compound; system; theory; result
β-Si3N4(0001) surface with 6.0 NH2/nm² and 6.0 NH/nm²; "reaction Si-N-H* + WF6 → Si-N-WF5* + HF (next cycle's ligand exchange; following N-H* + SiCl4 → N-SiCl3* + HCl and then N-SiCl3* + NH3 → N-SiCl2(NH2)* + HCl and then N-SiCl2(NH2)* + NH3 → N-SiCl(NH2)2* + HCl and then N-SiCl(NH2)2* + NH3 → N-Si(NH2)3* + HCl; the grafted Si is bonded to one NH of the surface), computational cell spanning 1.50 nm^2"; r2SCAN+rVV10; "highest occupied level of the slab relative to the vacuum level before the reaction -4.33 eV; slab LUMO energy relative to vacuum before the reaction step -0.68 eV; μ_z(TS) − μ_z(initial surface) per cell with z pointing out of the surface -0.57 e Å"
SiO2(101) (α-cristobalite, 4.9 single silanols/nm²); "reaction O-Si(SiCl3)Cl2* + H2O → O-SiCl2(OH)* + SiHCl3 (co-reactant's ligand exchange; following O-H* + Si2Cl6 → O-Si(SiCl3)Cl2* + HCl; the grafted Si is bonded to one O of the surface; SiCl3 = trichlorosilyl), computational cell spanning 1.63 nm^2"; r2SCAN+rVV10; "highest occupied level of the slab relative to the vacuum level before the reaction -7.78 eV; slab LUMO energy relative to vacuum before the reaction step -1.76 eV"